bixbyite indium sesquioxide, defect pair of a substitutional zinc impurity at the indium site and a substitutional gallium impurity at the indium site, charge 0, spin 1/2, on the In site with 6 O at a mean 2.18 Å and the In site with 6 O at a mean 2.19 Å, about C1 symmetry, nucleus: In with 6 O at 2.13 to 2.31 Å, 2.31 Å from the atom with the most spin | hybrid DFT (HSE06) (remark: a lower, rearranged state exists; the isotropic part lacks core polarization) | A_iso(¹¹⁵In): -49.0 MHz | axial component of the ¹¹⁵In hyperfine tensor, (A∥ − a_iso)/2: -2.32 MHz
tantalum(III) nitride (Fm-3m, cubic), isolated 2.2 nm thick (100) slab, conduction along [011] at 300 K, 10 atomic planes thick | PBEsol + non-self-consistent spin-orbit coupling on rescaled r2SCAN geometries (remark: not checked against measurements) | G_ball/W (ΔEF = -0.2 eV): 32.0 G₀/nm | G_ball/W (ΔEF = -0.1 eV): 32.4 G₀/nm | G_ball/W (ΔEF = +0.1 eV): 31.6 G₀/nm | G_ball/W (ΔEF = +0.2 eV): 30.6 G₀/nm
SiH2I2(ad) → SiHI2(ad) + H(ad) on Ni/Si-terminated NiSi(111) precovered with PF3 at 2.6 × 10¹⁴ cm⁻², simulation cell of 1.16 nm² in the surface plane | harmonic transition-state theory on r2SCAN+rVV10//rev-vdW-DF2 (remark: the same calculation in rev-vdW-DF2 missed its lab check on clean surfaces' barriers; the barrier may be too high, as the path starts above the reactants' lowest state; the layer rearranges into a higher form than its reference, and a lower one may exist; any barrier to entering the layer is left out) | log10 of the probability of reaction per impinging gas molecule at 300 °C, provided the layer does not block it: -5.4
wurtzite GaN (P63mc), Cd on Ga's site next to Cd on Ga's site, in its lowest form at each charge | hybrid DFT (HSE06) (remark: not checked against measurements) | P_min (q = 0), lowest principal value of the elastic dipole tensor Pij (P > 0 for expansion): 18.6 eV | median of the three elastic dipole tensor eigenvalues for the defect with charge 0 (positive when the crystal tends to expand): 19.0 eV | largest eigenvalue of the defect force-dipole tensor at charge 0 (positive when the defect expands the lattice): 24.9 eV
vacant O site near the interface between SiO2 and relaxed Si0.5Ge0.5(001), 0.0 Å from interface 1 in a-SiO2, coordinated by 2 Si | TASK (remark: one site in one model; the same calculation in HSE06 missed its lab check) | U_eff (q = -1): -2.31 eV
near-interface C_O in an a-HfO2/a-InGaZnO4 stack, 3.1 Å into the a-InGaZnO4 from interface 1 | TASK (remark: one site in one model; shallow levels aren't counted; includes a wider rearrangement of the stack; its depth differs with its charge) | equilibrium charge state for EF = E_VBM of a-InGaZnO4: 6 e | charge state of lowest formation energy at the conduction band minimum of amorphous InGaZnO4: 2 e
gaseous MgCp(tBu), name: (tert-butyl)(cyclopentadienyl)magnesium | G0W0@ωB97X-D3(BJ)//ωB97X-D3(BJ) (remark: not checked against measurements) | BE of occupied level 2 (levels counted from the highest, degeneracies grouped): 8.9 eV | BE of occupied level 3 (levels counted from the highest, degeneracies grouped): 11.2 eV | BE of occupied level 4 (levels counted from the highest, degeneracies grouped): 12.7 eV | BE of occupied level 5 (levels counted from the highest, degeneracies grouped): 13.1 eV | BE of occupied level 6 (levels counted from the highest, degeneracies grouped): 13.2 eV | BE of occupied level 7 (levels counted from the highest, degeneracies grouped): 13.6 eV
InGaZnO4 in the amorphous state, reaction In-O + NH3 → In-NH2 + H-O of one molecule with one In-O bond, a single representative In–O bond, 2.13 Å, whose attacked In has 5 O nearest neighbours and whose leaving O has 1 Ga, 2 Zn and 1 In at angles of 110°, 114° and 116° to it | PBE0-D3(BJ) on r2SCAN+rVV10 geometries (remark: barely checked against measurements; a learned potential made the glass; other bonds change too; probably about 0.2 eV too low, to judge by coupled cluster on molecules; the search is unsure in glasses with a metal) | E(TS) − E(free molecule) − E(empty glass): 2.02 eV
aqueous H2O2 oxidation of Si–H in Si(SiH3)2(OH)-H with F⁻ present, a cluster model of Si, stepwise oxidation mechanism, with 3 additional explicit waters, etchant as a preformed complex at 1 M | r2SCAN-D4/SMD//B3LYP-D4 (remark: this method missed its lab check) | complexation free energy at 25 °C (reactant complex minus separated reactants): 9.2 kJ/mol | Gibbs free energy of the intermediate (adduct) relative to the separated reactants at 25 °C: 43.7 kJ/mol | G_rel of TS2 (H–O formation + Si–H scission + O–O scission + H transfer, 25 °C, zero at isolated reactants): 48.4 kJ/mol | relative free energy of the product complex (PC) at 25 °C, with the sum of the isolated reactants set to zero: -424.7 kJ/mol
Pd3Be (Cmcm, orthorhombic), (100)-oriented single crystal, current in the (100) plane at 90° to [001], completely diffuse boundary scattering at the surfaces | r2SCAN + a Boltzmann size-effect model (remark: not checked against measurements; its bulk resistivity comes from a calculation that missed its lab check) | electrical resistivity at T = 295 K for a square cross-section interconnect line with 5 nm width: 33.9 μΩ cm | electrical resistivity at T = 295 K for a square cross-section interconnect line with 10 nm width: 19.4 μΩ cm | electrical resistivity at T = 295 K for a square cross-section interconnect line with 20 nm width: 12.2 μΩ cm
α-quartz silicon(IV) oxide, defect pair of a substitutional zirconium impurity at the silicon site and a substitutional sulfur impurity at the oxygen site, charge -1, spin 1/2, about C1 symmetry, nucleus: Si with 4 O at 1.60 to 1.62 Å, 5.05 Å from the atom with the most spin | DD-PBE0 on HSE06 geometries | net spin within the atom's Voronoi cell: 0.002 electrons
B_Si defect near the polar-face SiO2/4H-SiC interface, 1.5 Å into the amorphous SiO2 from interface 2, the C face, (000-1), of 4H-SiC against SiO2, at a site bonded to 1 C + 3 O | hybrid DFT (HSE06) (remark: one site in one model) | M_tot (spin) for charge state -1: 0.00 μ_B | nearest-neighbor distance of the B atom, to O, charge state -1: 1.440 Å | IAO charge of the B atom, charge state -1: 0.52 e
HfO2:Pr (12.5 cat%) in the monoclinic P21/c phase with compensating V_O on 3.12% of sites, cell and ions relaxed to zero stress, single Hf28Pr4O62 SQS cell | HSE06 on r2SCAN+rVV10 geometries (remark: not checked against measurements; the polar phase is strongly distorted) | energy referenced to the polar Pca21 structure: -32.2 meV per formula unit
amorphous In-Ga-Zn oxide (In:Ga:Zn = 1:3:2), O atom (bonded to 2 Ga; 3.43 Å from the defect) at an O vacancy (charge 0; the missing O was bonded to 2 In and 1 Ga; nearest metals In at 1.3 Å, In at 1.8 Å, Ga at 2.9 Å, Zn at 3.3 Å and Zn at 3.5 Å) | LAK on r2SCAN geometries (remark: such values missed their lab check; a learned potential made the glass) | ¹⁷O quadrupolar coupling constant C_Q: -4.58 MHz
uncharged 180° domain wall in the NbOI2-prototype TiOBr2 monolayer, started between two chains, two walls per 2 cells | DFT-PBEsol (remark: not checked against measurements; the wall may be at a saddle, and functionals differ widely) | σDW (negative if stripe domains are more stable): 0.50 meV/Å | maximum polar displacement between domain walls normalized to the single-domain value: 1
m-zirconium oxide, defect pair of a substitutional silicon impurity at the zirconium site and a substitutional magnesium impurity at the zirconium site, charge -2, atom: O with 1 Si at 1.64 Å, 1 Mg at 2.01 Å and 1 Zr at 2.07 Å, 1.6 Å from the defect | r2SCAN ΔSCF (remark: such values missed their lab check) | O 1s core-level shift relative to the same site in the perfect crystal: 0.36 eV | O 1s BE shift referenced to the mean over O sites in the pristine host: 0.13 eV | initial-state term of ΔEB(O 1s) (defective minus perfect crystal, same site): -0.34 eV | final-state contribution to the O 1s core-level shift relative to the same site in the perfect crystal: 0.70 eV
missing Ge atom close to the HfO2/Ge(001) heterointerface, 7.5 Å into the Ge from interface 1, upper (001) face of Ge against HfO2, site bonded to 4 Ge, EF at the Ge VBM, vs. Ge | hybrid DFT (HSE06) (remark: one site in one model; not converged with the cell's size; not checked against measurements) | E_f (q = -1): 3.18 eV | E_f (q = -2): 3.41 eV
bixbyite yttrium(III) oxide, defect pair of an oxygen interstitial and interstitial hydrogen, charge 0, spin 1/2, about C1 symmetry, nucleus: O with 4 Y at 2.25 to 2.30 Å, 2.77 Å from the atom with the most spin | hybrid DFT (HSE06) (remark: this charge is never the stable one) | integrated p spin density inside the atomic PAW sphere: 0.028 electrons
polar orthorhombic (Pca21) HfO2 with Y on 12.5% of the cation sites and compensating vacancies on 3.12% of the O sites, clamped to the polar phase's (001) plane at 0% biaxial strain, in its own lowest orientation, one quasi-random Hf28Y4O62 cell | DFT (r2SCAN) (remark: not checked against measurements) | energy relative to the polar orthorhombic Pca2_1 film: 0.0 meV per formula unit
protolytic ligand substitution of Ga(CH3)3(g) with (CH3)2NNH2(g) that produces Ga(CH3N(CH3)NH)(CH3)2(g) and releases CH4(g) | ωB97X-D3(BJ) | Δ‡S at 298 K and 1 bar (singlet PES, referenced to separated reactants): -180.3 J/(mol K) | ZPE contribution to ΔH‡ relative to the separated reactants on the singlet surface: -6.0 kJ/mol
TiSi2O6 in the amorphous state, one Ar atom, at one cell's bottleneck, in a ring of 3 Ti, 4 Si and 7 O atoms, centred 2.19 Å from the nearest atom of the undisturbed glass, closest contact Ar to O 2.59 Å | PBE0-D3(BJ) on r2SCAN+rVV10 geometries (remark: not checked against measurements; a learned potential made the glass; counted from a lower form of the glass) | diffusion barrier (highest point on the lowest-barrier path through the glass, relative to the lowest-energy site): 1.49 eV
pristine Al(111), band of the symmetric C-H stretch of CH3 bonded to N (2 modes per cell) at the reacting site before the step SiMe3* → SiMe2* + Me* (earlier: SiMe3(NMe2) dissociates at its bond to NMe2), lateral cell size 1.1 nm² | rev-vdW-DF2 (remark: such values missed their lab check in r2SCAN+rVV10) | harmonic band position averaged over modes with intensities as weights: 2886 cm-1
Si(100)-(2×1), with one H on each dimer atom, etch step (*Si)2(*SiH)Si• + XeF2(g) → (*Si)2(*SiH)SiF + XeF(g) (the dangling bond taking F from XeF2), 1.18 nm² cell | r2SCAN+rVV10 (remark: this method missed its lab check on barriers; no saddle was found; semilocal DFT tends to lower or remove radicals' barriers) | activation barrier with respect to the path's initial configuration: 0.00 eV
MgO (Fm-3m), B on Mg's site next to Ti on Mg's site, charge 0, spin 3/2, about C1 symmetry, nucleus: O with 5 Mg at 1.96 to 2.05 Å, 4.81 Å from the atom with the most spin | r2SCAN on HSE06 geometries (remark: a state with opposed spins is lower; the ground state is unsure) | ¹⁷O quadrupole coupling constant: 1.55 MHz | net spin within the atom's Voronoi cell: 0.042 electrons